Computed values

r2SCAN+U linear response, Monte Carlo gives TlFeCl3 (space group Cmmm) (transition: Néel) a Néel temperature by linear response of 152 K.
r2SCAN linear response, Monte Carlo predicts that Tl2CoPdCl6 (space group P4/mmm) has a Néel temperature by linear response of 558 K.
r2SCAN linear response, Monte Carlo gives sodium ferrite (space group #122) a Néel temperature by linear response of 941 K. As measured, NaFeO2 (β, orthorhombic, Pna21) has a Néel temperature of 723 K.